compound	space group	functional	remark	result
PdSr2O4	I4/mmm	r²SCAN	-	calculated Eg 0.00 eV
CsScF4	Pmmn	r²SCAN	-	electron effective mass mn* (density of states) 4.6 m₀; effective density of states at the conduction band edge at 300 K 2.5e+20 per cm³; energy separation to the next conduction band 0.37 eV; hole effective mass mp* 5.8 m₀; hole density-of-states effective mass 10 m₀; effective valence band density of states (300 K) 8.3e+20 per cm³
Ga3RuMg2	Cmcm	r²SCAN	-	volume 16.3 Å3/atom
Pd3CuZn12	P4/mmm	r²SCAN	-	g(EF) 0.27 per eV per atom
Pb2NiZr6	P-62m	r²SCAN	-	CIE 1976 lightness 75; a* (CIELAB colour) 1; CIELAB yellow-blue coordinate b* 5; chroma (C*ab) 5
YGeS3	P2_1/c	r²SCAN	-	Y 4d PDOS per atom integrated over occupied states 1.6; Ge 4s PDOS per atom integrated over occupied states 1.2; VBM-referenced center of mass of the occupied Ge 4s partial DOS -9.77 eV; Ge 4p PDOS per atom integrated over occupied states 2.3; S 3p PDOS per atom integrated over occupied states 4.6; VBM-referenced center of mass of the occupied S 3p partial DOS -2.47 eV
ThIn2BaTe4	P2/m	HSE06	-	calculated lowest direct bandgap 0.57 eV; calculated band gap with SOC 0.38 eV; calculated lowest direct bandgap including spin-orbit interaction 0.52 eV
GaIn2Au4	Cmcm	r²SCAN	-	g(EF) 0.33 per eV per atom
Bi2TbO4I	P4/mmm	r²SCAN	4f levels left out	calculated Eg 1.74 eV
NaP15	P-1	HSE06	-	calculated Eg 2.04 eV
Cd2HgTe3	Cmc2_1	r2SCAN shifted to the HSE06 gap+SOC	-	calculated offset of the absorption onset above the band gap 0.00 eV; direct absorption onset at α = 10 μm⁻¹ 2.17 eV; coefficient of direct absorption for 589 nm light 7.2 per μm; ideal solar conversion efficiency of a 0.5 micron thick PV cell without phonon-assisted absorption 22.7 %
Mo2Zr Laves phase	-	r²SCAN	-	interband contribution to ε2 at 3 eV 22; interband contribution to ε2 at 5 eV 15
LiCuCl4	P21/c	r2SCAN+rVV10 shifted to the HSE06 gap	-	long-wavelength refractive index 2.39; clamped-ion dielectric permittivity ε(∞) 5.71; real part of the complex refractive index at 589 nm 3.65; long-wavelength birefringence 0.434; optical birefringence at 589 nm 1.032; direct absorption onset at α = 1 μm⁻¹ 1.72 eV
Ru2Y13	P-1	r²SCAN	-	volume 31.2 Å3/atom
CuAg2F4	Cmmm	r²SCAN	-	CBM effective mass 5.60 m₀
Ba4Zn3Bi8	P-4m2	r2SCAN+rVV10	-	PDOS(EF) of barium 5d orbitals per eV per atom of Ba 0.41; PDOS(EF) of zinc 3d orbitals per eV per atom of Zn 0.009; PDOS(EF) of bismuth 6s orbitals per eV per atom of Bi 0.016; PDOS(EF) of bismuth 6p orbitals per eV per atom of Bi 0.58
LiMgRhF6	P42nm	r2SCAN shifted to the HSE06 gap	-	long-wavelength refractive index 1.57; clamped-ion dielectric permittivity ε(∞) 2.47; real part of the complex refractive index at 589 nm 1.59; long-wavelength birefringence 0.049; optical birefringence at 589 nm 0.053; constringence 55
Zn4Hf3Mg	Pmmm	r²SCAN	-	interband contribution to ε2 at 0.5 eV 45; interband contribution to ε2 at 0.75 eV 38; interband contribution to ε2 at 1 eV 31; interband contribution to ε2 at 1.25 eV 34; interband contribution to ε2 at 1.5 eV 28; interband contribution to ε2 at 2 eV 23
Na2TlCdF8	Pmmm	HSE06	-	calculated Eg 0.00 eV
Al9Mg4CuSi9O36	P2	r2SCAN shifted to the HSE06 gap	-	refractive index nb at 589 nm 1.51; RI at 589 nm (vibration direction 20° from a) 1.52; refractive index at 49° from [001] at a wavelength of 589 nm 1.52
VTaB	Pnma	r²SCAN	-	EFG Vzz (Ta) 7.01 ×10²¹ V/m²; asymmetry parameter η of the Ta EFG tensor 0.05; modulus of the tantalum nuclear quadrupole coupling e²Qq/h 537 MHz; highest NQR transition frequency for Ta 115 MHz; EFG Vzz (V) 1.29 ×10²¹ V/m²; asymmetry parameter η of the V EFG tensor 0.33
Ag2CuPd3	P-3m1	r²SCAN	-	C11 234 GPa; C12 108 GPa; C13 105 GPa; C33 251 GPa; C44 44.1 GPa; C14 22.1 GPa
MnNa2Se2S	C2/m	HSE06	-	calculated lowest direct bandgap 1.02 eV
La6As2P3Se	C2/m	r2SCAN+rVV10	-	average La Bader charge 1.68 e; average As Bader charge -1.70 e; average P Bader charge -1.77 e; average Se Bader charge -1.38 e
Na4GeSe4·14H2O	C2	r2SCAN+rVV10	-	H 1s PDOS per atom integrated over occupied states 0.4; VBM-referenced center of mass of the occupied H 1s partial DOS -7.84 eV; Se 4p PDOS per atom integrated over occupied states 4.8; VBM-referenced center of mass of the occupied Se 4p partial DOS -0.92 eV
Zn2FeHf6	P-62m	r²SCAN	-	bare plasma frequency ωpl 2.86 eV; root-mean-square Fermi velocity 2.38 ×10⁵ m/s; resistivity–mean free path product (ρλ) 16.4 ×10⁻¹⁶ Ω m²; ωp,min 1.82 eV; ħω_p (max) 4.22 eV; product of resistivity and electron mean free path along the most favourable axis 8.93 ×10⁻¹⁶ Ω m²
MoMnTlF6	P-31c	r2SCAN+U	-	average Tl Bader charge 0.93 e; average Mn Bader charge 1.65 e; average Mo Bader charge 2.15 e; average F Bader charge -0.79 e
YMgIrPd	F-43m	r²SCAN	-	g(EF) 0.26 per eV per atom
C34H22N2S6	P-1	r2SCAN+rVV10	-	C 2p PDOS per atom integrated over occupied states 2.7; VBM-referenced center of mass of the occupied C 2p partial DOS -5.35 eV; H 1s PDOS per atom integrated over occupied states 0.7; VBM-referenced center of mass of the occupied H 1s partial DOS -5.86 eV; N 2p PDOS per atom integrated over occupied states 2.9; VBM-referenced center of mass of the occupied N 2p partial DOS -6.74 eV
Sn5Rb6I6F10	C2/m	r2SCAN+rVV10	-	average Bader volume per Rb atom 27.4 Å³; average Bader volume per Sn atom 25.4 Å³; average Bader volume per I atom 50.9 Å³; average Bader volume per F atom 16.8 Å³
K2BeCl4	P21/m	r2SCAN+SOC	-	spin splitting of the valence band 0.00 meV; k-linear spin-splitting coefficient of the valence band 0.00 eV Å; spin-orbit-induced spin splitting in the conduction band 0.00 meV; conduction-band spin-splitting coefficient α 0.00 eV Å
Rh2Li6O7	P-1	HSE06	-	maximum magnitude of the atomic-sphere moment μ(Rh) 0.55 Bohr magnetons; maximum magnitude of the atomic-sphere moment μ(O) 0.34 Bohr magnetons